r²SCAN with HSE06 band edges run on Mg3ZnO4 (space group Pm-3m), H_i, in the growth that favours it most finished: formation energy in the +1 charge state with the Fermi level at the valence band maximum = 0.08 eV, formation energy in the -1 charge state with the Fermi level at the valence band maximum = 7.49 eV
r²SCAN with HSE06 band edges run on LuBi3O6 (space group R-3), Cl on O's site, site 18f at 0.02 0.17 0.87, in the growth that favours it most (remark: further charges may be stable) finished: formation energy in the +1 charge state with the Fermi level at the valence band maximum = -0.29 eV
HSE06 run on Sr2Bi2O2Se3 (space group C2/m), (001) surface plane, terminated by half a layer of Se, with Bi beneath, from the bulk band edges finished: IP = 4.92 eV
r²SCAN with HSE06 band edges run on chalcopyrite ZnGeAs2 (space group I-42d), Al_Zn, in the growth that favours it most (remark: further charges may be stable) finished: formation energy in the +1 charge state with the Fermi level at the valence band maximum = -0.14 eV, formation energy in the 0 charge state with the Fermi level at the valence band maximum = 0.90 eV
r²SCAN with HSE06 band edges run on LiCa7Ge3H3 (space group Pnma), N_Ge, site 4c at 0.39 0.25 0.42 finished: (+1/0) CTL above the VBM = 1.03 eV, (+1/0) CTL below the CBM = 0.21 eV
r²SCAN with HSE06 band edges run on Cs3ZnH5 (space group I4/mcm), Zn_i (remark: further charges may be stable) finished: no. of unpaired electrons for defect charge +2 = 0.00, no. of unpaired electrons for defect charge 0 = 0.00, no. of unpaired electrons for defect charge -1 = 1
r2SCAN run on MgZr3N (space group Pm-3m), (111) surface plane, terminated by half a layer of N, with MgZr3 beneath finished: workfunction = 4.23 eV
r2SCAN run on Pd2In (space group Pnma), (100) surface plane, Pd-terminated, with Pd and In beneath finished: outward relaxation of surface Pd atoms relative to the slab center = -0.23 Å
HSE06 run on AgBi2F12 (space group P-1), (101) surface, ending in F over F and F, from the bulk band edges finished: E_vac − E_CBM = 7.85 eV
r2SCAN run on Sr13Si14O (space group C2/m), (100) surface, ending in 2 Sr over Sr finished: outward relaxation of surface Sr atoms relative to the slab center = -0.06 Å
r²SCAN+U run on melilite-type Sr2MnGe2O7, (110) surface plane, terminated by half a layer of Mn, with 2 O beneath, from the bulk band edges finished: IP = 4.79 eV
DD-RSH-CAM run on bixbyite In2O3 (space group Ia-3), Mo_In, site 24d at 0.28 0 0.25 (remark: further charges may be stable) finished: (+3/+2) CTL above the VBM = 2.10 eV, (+3/+2) CTL below the CBM = 1.60 eV, (+2/+1) CTL above the VBM = 2.83 eV, (+2/+1) CTL below the CBM = 0.86 eV
r²SCAN+rVV10 with HSE06 band edges run on C4H12CaO10 (space group P-1), V_O, site 2i at 0.3 0.14 0.4, in equilibrium with the phases into which the crystal would decompose finished: formation energy in the 0 charge state with the Fermi level at the valence band maximum = 1.53 eV
r2SCAN run on Mg3Ru2 (space group P4132), (111) surface plane, terminated by 3 Mg, with 3 Mg and 3 Ru beneath and, on the other side, terminated by 3 Mg, with 3 Ru beneath finished: surface energy averaged over both terminations = 1.60 J m-2, directionally averaged mean tensile surface stress f = 1.5 N/m
r2SCAN run on Mn4Al11 (space group P-1), (001) surface plane, Mn-terminated, with 2 Al beneath finished: directionally averaged tensile surface stress = 0.8 N/m
r2SCAN run on CrB-type ZrAl (space group Cmcm), (021) surface, ending in Al over Zr finished: directionally averaged tensile surface stress = 2.1 N/m
r2SCAN run on V6O13 (space group Fmmm), (013) surface plane, terminated by half a layer of O, with O and O beneath finished: surface energy = 1.07 J m-2
HSE06 run on monoclinic Ga2O3, S_O–Ti_Ga complex (remark: S_O–Ti_Ga(+5) may not be converged; shallow levels aren't counted) finished: maximum stable charge = 5 e
r²SCAN with HSE06 band edges run on MgSe2O5 (space group Pbcn), Li_i, in the growth that favours it most (remark: further charges may be stable) finished: ΔHf (EF = E_VBM + Eg/2) = 1.53 eV
r2SCAN run on CoSi3P3 (space group P21), (001) surface plane, Si-terminated, with SiP beneath, from the bulk band edges finished: IP = 5.30 eV
r²SCAN+rVV10 run on C8H6Br2Cl2CuN4 (space group P21/c), (001) surface plane, terminated by H (out of NH), with C, N (out of NH), H, C, C, Cl, NBr, C, CuH2, C, NBr, Cl, C, C, H, NH, C, C, NH and H beneath, from the bulk band edges finished: E_vac − E_CBM = 4.30 eV
r²SCAN with HSE06 band edges run on SrAl4O7 (space group C2/c), Li_Sr (remark: further charges may be stable) finished: no. of unpaired electrons for defect charge 0 = 1, no. of unpaired electrons for defect charge -1 = 0.00
HSE06 run on Pb3GeO5 (space group P21), H_i finished: (+1/-1) CTL above the VBM = 2.75 eV, (+1/-1) CTL below the CBM = 0.55 eV
r²SCAN+rVV10 run on Ruddlesden-Popper Ba3Zr2S7 (space group I4/mmm), (001) surface plane, S-terminated, with Ba beneath finished: depth of empty surface states below the conduction band minimum = 0.15 eV, directionally averaged tensile surface stress = 0.5 N/m
r2SCAN run on epsilon-Ag3Sn, dilute Au impurity (remark: it replaces Sn) finished: solution enthalpy at the solid solubility limit = 0.09 eV, volume change = -6.5 Å³ per solute atom
HSE06 run on AlSb (space group F-43m), Mg on Al's site finished: (0/-1) CTL above the VBM = 0.06 eV, (0/-1) CTL below the CBM = 1.71 eV
HSE06 run on MgO (space group Fm-3m), Ga on Mg's site next to Ti on Mg's site finished: (+3/+2) CTL above the VBM = 2.62 eV, (+3/+2) CTL below the CBM = 3.92 eV, (+2/+1) CTL above the VBM = 4.55 eV, (+2/+1) CTL below the CBM = 2.00 eV, (+1/-1) CTL above the VBM = 5.56 eV, (+1/-1) CTL below the CBM = 0.98 eV
r²SCAN+rVV10 run on Sb2S3 (space group P-1), (010) surface, ending in S over S and Sb, from the bulk band edges finished: E_vac − E_CBM = 4.35 eV
r²SCAN with HSE06 band edges run on Mg2ZnSe2S (space group Cmc21), Li_Zn, in the growth that favours it most (remark: further charges may be stable) finished: formation energy in the +1 charge state with the Fermi level at the valence band maximum = 1.86 eV, formation energy in the 0 charge state with the Fermi level at the valence band maximum = 1.00 eV, formation energy in the -1 charge state with the Fermi level at the valence band maximum = 1.86 eV
HSE06 run on Ag2ZnP2O7 (space group P42/mnm), (100) surface, ending in AgO2 over AgP2O2, from the bulk band edges finished: IP = 8.08 eV
r²SCAN with HSE06 band edges run on keutschite (AgCu2AsS4), N_S, in the growth that favours it most finished: formation energy in the 0 charge state with the Fermi level at the valence band maximum = 3.63 eV, formation energy in the -1 charge state with the Fermi level at the valence band maximum = 3.67 eV
HSE06 run on SrMg2As2 (space group P-3m1), (10-12) surface plane, As-terminated, with Mg beneath, from the bulk band edges finished: E_vac − E_CBM = 2.78 eV